Simulation summary

With HISS, we obtain for KNaCuS2 (space group Cmc21) a density of states within about 0.4 eV of the Fermi energy of 0.344 states/eV per atom.
With TPSS, we obtain for the neutral O interstitial (O_i) in ordered In0.75Al0.25N (space group Amm2) (32-atom cell, from the pure elements) (remark: doubtful: it includes the strain energy of another functional's geometry) a formation energy E_f of -0.30 eV.
Calculations on a sheet of SnZnS2 with DFT-PBEsol (remark: doubtful) yield a VBM depth below vacuum of 5.92 eV.
Calculations on CdZnCu2Pt4Sc8 (space group P2/m) with HISS+SOC yield a density of states within about 0.4 eV of the Fermi energy of 0.418 states/eV per atom.
With DFT-r2SCAN, we obtain for the (11-20) surface plane of AuLaSi (space group P-6m2) (6.5 Å film) an average distance from each atom to its closest neighbor of 2.690 angstrom, a slab thickness between the outermost nuclei of 4.572 angstrom and a shortest interatomic contact of 2.467 angstrom.
With DFT-HSE06, we obtain for the (001) surface plane of Pd5S2 (space group C2/c) (5.3 Å film) a density of states within about 0.2 eV of the Fermi energy of 0.394 states/eV per atom.
With DFT-HSE06, we obtain for a neutral Sb-on-Ga antisite (next to 1 P and 3 Sb) in Ga3Al2P2Sb3 (space group R3m) (30-atom cell, from the pure elements) (remark: doubtful: it includes the strain energy of another functional's geometry) a formation energy E_f of 2.51 eV.
With r²SCAN-L, we obtain for the (010) surface plane of Ga2CaSr2Ge2 (space group Immm) (9.2 Å film) (remark: doubtful: it includes the strain energy of another functional's geometry) an E_surf of 0.89 J/m^2.
With DFT (LDA), we obtain for neutral antisite Al on the Pt sublattice (Al_Pt) in Al2NiPt (space group I-4m2) (36-atom cell) a density of states within about 0.4 eV of the Fermi energy of 0.230 states/eV per atom.
Calculations on the (10-11) surface of Cr2Rh2C (space group R-3m) (7.0 Å film) with PBEsol+DMFT yield a highest long-lived on-site d-electron moment in the paramagnetic (PM) phase of 1.067 Bohr magnetons, a largest instantaneous d-shell magnetic moment of 2.258 Bohr magnetons and a quasiparticle mass enhancement of 1.574.
Calculations on the (100) surface of CaIrGa3 (space group I4mm) (4.2 Å film) with r²SCAN+SOC (remark: doubtful: it includes the strain energy of another functional's geometry) yield an E_surf of 1.02 J/m^2.
With DFT-PBEsol, we obtain for Os2FeZrB2 (space group Cmmm) a crystallographic density Dx of 12.74 g/cm³, an average distance from each atom to its closest neighbor of 2.244 angstrom, an a-axis length of 5.439 angstrom, a unit-cell parameter b of 8.829 angstrom, a unit cell dimension c of 2.981 angstrom and an avg. distance from Fe to its 4 NNs of 2.045 angstrom.
Calculations on Sn5PbSe2S4 (space group C2) with DFT-PBEsol yield an E_form of -0.46 eV per atom.
With DFT-r2SCAN, we obtain for a substitutional Cr impurity at the Co site (Cr_Co) in Co2Ta (space group Fd-3m) (1 in 16) a density of states within about 0.4 eV of the Fermi energy of 1.060 states/eV per atom and a spin polarization around the Fermi energy of 3.33 %.
With DFT-PBEsol, we obtain for the (100) surface plane of ordered Cd0.5Zn0.5S (space group Pmn2_1) (7.9 Å film) a VBM depth below vacuum of 6.14 eV.
With DFT-HSE06, we obtain for ZnCo2Sc2 (space group Immm) (remark: doubtful: it includes the strain energy of another functional's geometry) an E_form of -0.09 eV per atom.
With DFT-r2SCAN, we obtain for the neutral H interstitial (H_i) in IrThSi3 (space group I4mm) (25-atom cell, from the pure elements) a formation energy E_f of 0.96 eV.
Calculations on the (10-11) surface plane of Sn12CuAu6 (space group R-3) (7.7 Å film) with DFT-PBEsol yield a density of states within about 0.2 eV of the Fermi energy of 0.411 states/eV per atom.
With DFT-HSE06, we obtain for the (110) surface of CaYPt2 (space group Fm-3m) (4.9 Å film) (remark: doubtful: it includes the strain energy of another functional's geometry) an E_surf of 0.84 J/m^2.
With r²SCAN+SOC, we obtain for the (010) surface plane of IrCaSr2 (space group Pnma) (9.7 Å film) (remark: doubtful: the k-mesh, or the interpolation on it, may be too coarse) an E_vac − EF of 2.58 eV.
Calculations on the (010) surface of Co5NiGa6 (space group Cmmm) (18.1 Å film) with WC (remark: doubtful) yield an E_vac − EF of 4.74 eV.
Calculations on neutral antisite Ni on the Al sublattice (Ni_Al) in AlNiCoFe (space group F-43m) (32-atom cell) with DFT-HSE06 (remark: doubtful) yield a net magnetic moment of the simulation cell (spin only) of 45 Bohr magnetons.
Calculations on ZrCoCu2 (space group I4/mmm) with DFT-HSE06 yield a density of states within about 0.2 eV of the Fermi energy of 0.266 states/eV per atom and an average band velocity magnitude at EF of 5.942 10⁵ m/s.
With DFT-HSE06, we obtain for a substitutional Rh impurity at the Ir site (Rh_Ir) in A15 IrV3 (1 in 8) a substitutional energy of 0.76 eV.
Calculations on Sb substituting for Se in BeSe (space group P4/nmm) (1 in 16) with DFT (LDA) (remark: doubtful: it includes the strain energy of another functional's geometry) yield a substitutional energy of 3.06 eV.
With DFT-PBEsol, we obtain for a substitutional I impurity at the Cl site (I_Cl) in Eu2H3Cl (space group P-3m1) (1 in 4) a net magnetic moment of the simulation cell (spin only) of 56 Bohr magnetons and a highest spin magnetic moment among all atomic sites of 6.664 Bohr magnetons.
With r²SCAN+SOC, we obtain for ZrSiGe (space group Pm) a density of states within about 0.4 eV of the Fermi energy of 0.285 states/eV per atom and an alloy formation enthalpy from the Cmcm parent compounds ZrSi2 and ZrGe2 of 16.03 meV/atom.
Calculations on a substitutional Ge impurity at the Sn site (Ge_Sn) in hexagonal SnMn3 (1 in 6) with PET-OMat-S (machine-learned potential) yield a substitutional energy of -0.37 eV.
With DFT-HSE06, we obtain for a slab model of the (010) surface of NiSrF4 (about 7 Å thick (on the ordered crystal's own axes), with H for the outermost F) a calculated band-gap energy of 3.91 eV.
With DFT-r2SCAN, we obtain for the (110) surface plane of Zn2AgZr (space group Fm-3m) (6.8 Å film) an average distance from each atom to its closest neighbor of 2.732 angstrom, a slab thickness between the outermost nuclei of 4.896 angstrom and a shortest interatomic contact of 2.688 angstrom.
Calculations on FeRbCsH4 (space group I-4m2) with DFT-r2SCAN yield a magnetization M of 0.29 μ_B/atom.
With DFT-HSE06, we obtain for the (11-20) surface of CdZn3Se2Te2 (space group P3m1) (10.5 Å film) a calculated min. direct gap of 2.232 eV.